Calculated properties

When tetragonal Hf₂Cd (I4/mmm) (relaxed using the r2SCAN functional) is calculated with r2SCAN + Boltzmann transport with a constant mean free path (remark: this method missed its lab check), the apparent carrier density from the size of the mean Hall coefficient at 295 K is 1.24 ×10²² cm⁻³ and the Hall mobility at 295 K per nm of mean free path is 2.91 cm²/(V s).

When Ta on Si's site in diamond cubic Si (Fd-3m) (net spin 0 μB at charge +1 and 1 μB at charge 0) is calculated with r2SCAN (remark: such values missed their lab check), the relaxation energy (charge +1, from the geometry of charge 0) is 0.10 eV and the relaxation energy (charge 0, from the geometry of charge +1) is 0.47 eV.

When a Zn atom (bonded to 4 O and 1 H; to 4 O without the defect; 2.01 Å from the defect) at interstitial H (charge -1; as H on metal; nearest metals In at 1.8 Å, Zn at 2.0 Å, Zn at 2.4 Å, Zn at 2.5 Å and In at 3.2 Å) in low-density a-InGaZnO₄ model with ρ = 5.24 g·cm⁻³ is calculated with LAK on r2SCAN geometries (remark: such values missed their lab check; a learned potential made the glass; usually not the lowest form at this charge), the quadrupole coupling C_Q of ⁶⁷Zn is -27.9 MHz.

We ran PBEsol on perovskite SrTiO3 ((111) film at -0.5% biaxial strain, space group P1, pseudocubic axes a ≤ b ≤ c, single domain at 0 K and fixed strain) (remark: the same calculation in r2SCAN+rVV10 missed its lab check; functionals disagree on whether it's polar; seems to include a switch that may be irreversible; the cell is polar, so this may be a frozen ferroelectric's response; its symmetry isn't settled; r2SCAN+rVV10 missed a lab check of how strain shifts anatase's soft mode; omits the quantum motion that keeps real SrTiO3 non-polar) and found that its polarization induced by 1 MV/cm (normal to the film, in the softer sense) is 35.40 μC/cm² and its energy density stored at 1 MV/cm (normal to the film, in the softer sense) is 5.73 J/cm³.

When the gas-phase reaction e + Ni(CO)₂(OH₂) → CO⁺ + Ni(CO)(OH₂) + 2e is calculated with ωB97M-V//ωB97X-D3(BJ) (remark: not checked against measurements), the thermochemical threshold energy at 0 K is 15.28 eV.

When As at an interstitial site (Asᵢ) in α-quartz silicon dioxide (P3₂21) (lowest-energy state along the hop path) is calculated with HSE06 (remark: a rival form or path lies close; depends on the cell's size; not checked against measurements), the lowest principal value of the elastic dipole (positive if it expands the crystal) (charge -1, Fermi level at the valence band top) is -2.0 eV, the middle principal value of the elastic dipole (positive if it expands the crystal) (charge -1, Fermi level at the valence band top) is 9.7 eV and the highest principal value of the elastic dipole (positive if it expands the crystal) (charge -1, Fermi level at the valence band top) is 14.1 eV.

When one O atom filling a monovacancy 2.1 Å beneath the Ru(0001) surface (O moves off-site on relaxation) is calculated with BEEF-vdW on rescaled rev-vdW-DF2 geometries (remark: the same calculation in rev-vdW-DF2 missed its lab check on pure metals), the substitution energy (O taken from gaseous H2O minus H2, Ru returned to solid Ru) is 3.70 eV and the segregation energy (from the like site 4.2 Å deep, negative if this site is favored) is -0.16 eV.

When a freestanding 0.63 nm thick membrane with (100) surface orientation, made of cubic molybdenum (Mo) (Im3̄m) (4 atomic layers thick, top surface covered by an ordered nitrogen overlayer at 10.1 atoms nm⁻²) is calculated with r2SCAN (remark: magnetic here, unlike the bulk, perhaps spuriously), the relaxed interlayer spacing (layers 1 and 2 from the top) is 1.758 Å, the relaxed interlayer spacing (layers 2 and 3 from the top) is 1.594 Å and the relaxed interlayer spacing (layers 3 and 4 from the top) is 1.427 Å.

We ran RPBE//rev-vdW-DF2 on Mo(NH₂)F₂* dissociation to Mo(NH)F₂* and H* on the Mo/N termination of β-Mo₂N(001) (remark: this method puts whole depositions too far uphill) and found that its reaction energy (each species adsorbed separately) is -0.09 eV.

We ran rev-vdW-DF2 on CCCC adsorbed on the Al/Ni-terminated NiAl(110) surface and found that its net Bader charge on the adsorbate is -2.50 e, its work function change on adsorption (one adsorbate per 0.94 nm²) is -0.03 eV and its highest harmonic wavenumber of the adsorbate is 1808 cm-1.

We ran ωB97M-V//ωB97X-D3(BJ) on the gas-phase dissociation Mo(NMe2)4⁻ → Mo(NMe2)3 + NMe2⁻ (remark: not checked against measurements; the ion is at best metastable) and found that its dissociation energy at 0 K is 2.41 eV.

When the gas-phase ion-pair formation e⁻ + SiEtCl3 → SiEtCl2⁺ + Cl⁻ + e⁻ is calculated with r2SCAN-D4//ωB97X-D3(BJ) (remark: not checked against measurements), the thermochemical threshold energy at 0 K is 8.35 eV.

We ran HSE06 on O_i defect in amorphous In-Zn oxide, cation ratio In:Zn = 1:1 (at a site where it rests at charge 0 as a peroxide ion, with O bonded to Zn at 1.98 Å, Zn at 2.10 Å, In at 2.62 Å, and O bonded to Zn at 2.03 Å, In at 2.11 Å) (remark: a learned potential made the glass; not checked against measurements, and a related check on crystals missed; the RPA puts such levels lower in energy; one site in one model) and found that its transition level below conduction band (0/-2) is 0.48 eV.

We ran RPBE on cubic copper (Cu) (Fm3̄m) (under uniaxial compression along [100], all other stress components relaxed) (remark: not checked against measurements) and found that its ideal compressive strength (first peak of the true stress) is 3.14 GPa and its engineering compressive strain at the peak stress is 8.8 %.

We ran scalar-relativistic ωB97M-V on an isolated pair of neutral B and Co atoms (lowest electronic state found, relative to the separate atoms) (remark: not checked against measurements) and found that its interaction energy (0.8 Å apart) is 46.60 eV, its interaction energy (0.9 Å apart) is 25.23 eV, its interaction energy (1 Å apart) is 13.40 eV, its interaction energy (1.1 Å apart) is 6.629 eV, its interaction energy (1.2 Å apart) is 2.687 eV and its interaction energy (1.3 Å apart) is 0.444 eV.

When a Mg vacancy (V_{Mg}) in magnesia (MgO) (charge +1, spin 3/2, about C2v symmetry, nucleus: O with 6 Mg at 2.07 to 2.15 Å, 2.95 Å from the atom with the most spin, mean of 4 alike) is calculated with PBEsol on HSE06 geometries (remark: HSE06, which gave the structure, may spread the hole too far), the isotropic ¹⁷O hyperfine coupling a is -0.33 MHz, the axial ¹⁷O hyperfine coupling b (A∥ = a + 2b) is -2.02 MHz, the quadrupole coupling eQVzz/h of ¹⁷O is -0.66 MHz and the net spin on the atom (in its Voronoi cell) is 0.039 electrons.

We ran scalar-relativistic r2SCAN on the fluorine–gold neutral-atom pair in isolation (b = 0 trajectory on the lowest electronic state found, as a function of relative translational energy) (remark: not checked against measurements) and found that its distance of closest approach (at 1000 eV) is 0.511 Å and its distance of closest approach (at 3000 eV) is 0.3476 Å.

We ran r2SCAN-D4//ωB97X-D3(BJ) on gaseous AlMe3(C2H4) (name: (ethylene)trimethylaluminium) (remark: not checked against measurements) and found that its vertical ionization energy is 8.86 eV, its adiabatic ionization energy is 8.11 eV, its adiabatic electron affinity is 0.80 eV and its anion vertical detachment energy is 2.02 eV.

When a Ge atom (bonded to 2 H) of gaseous germylene (GeH2) (isolated molecule) is calculated with PBEsol ΔSCF on r2SCAN+rVV10 geometries (remark: a 3p hole stands in for the 3d one), the core-level Ge 3d5/2 binding energy (from the vacuum level, calibrated to one measured line) is 37.60 eV and the core-level Ge 3d5/2 binding-energy shift (relative to Ge bonded to 4 H in gaseous GeH4) is 0.75 eV.

We ran LC-ωPBE-D3(BJ)/SMD//B3LYP-D4 on the aqueous oxidation of the Si-Si bond of SiH2-Si on an edge of a ten-atom cage cut from silicon and capped with H, as on a (100) face (a cluster model of silicon) by H2O2 (3 further explicit waters, etchant at 1 mol/L, multistep oxidation) (remark: this method missed its lab check; in ωB97M-V/SMD it lies below a neighboring minimum, so is no barrier from that side) and found that its Gibbs energy of the first transition state relative to the separated reactants (Si-O forms and 2 H transfers, 25 °C) is 108.4 kJ/mol.

When Al on Hf's site next to a vacancy of O in HfZrO4 (Pc) (polar orthorhombic phase, Hf and Zr in alternate (001) planes, charge 0, spin 1/2, on the O site with 2 Hf and 2 Zr at a mean 2.19 Å, about C1 symmetry, nucleus: Hf with 6 O at 2.03 to 2.21 Å, with the most spin) is calculated with DD-PBE0 on HSE06 geometries, the net spin on the atom (in its Voronoi cell) is 0.261 electrons.

We ran optB88-vdW//r2SCAN+rVV10 on the reaction N-H* + RuCpEt(CO)2 → N-Ru(C5H5)(CO)2* + C2H6 (RuCpEt(CO)2 = dicarbonyl(cyclopentadienyl)(ethyl)ruthenium) on a-Si₃N₄ surface bearing 4.3 NH₂ groups and 4.3 NH groups per nm² (cell footprint 1.16 nm²) (remark: r2SCAN+rVV10 missed its lab check on barriers; its edge-sharing tetrahedra may be unusually reactive; one patch of a glass that a learned potential made; the slab has a lower form) and found that its activation barrier (from the adsorbed state) is 2.09 eV and its transition-state energy (relative to the separated reactants) is 1.16 eV.

When Zr single atom on suspended monolayer h-BN with a single V_N defect (at the site where it settles coming from above) is calculated with r2SCAN+rVV10, the Bader charge of Zr is 0.93 e, the Hirshfeld moment of Zr is 0.68 μB, the net spin moment is 1 μB and the shortest Zr-B distance is 2.28 Å.

When a pair made of B at the Si position and H at an interstitial site (B_{Si}–Hᵢ) in 4H-silicon carbide (P6₃mc) (lowest-energy configuration for each charge state) is calculated with r2SCAN (remark: not checked against measurements), the transition level above valence band (0/-1) is 2.60 eV, the pressure coefficient of the transition level's height above the valence band (0/-1) is 5 meV/GPa and the pressure coefficient of the transition level's depth below the conduction band (0/-1) is -3 meV/GPa.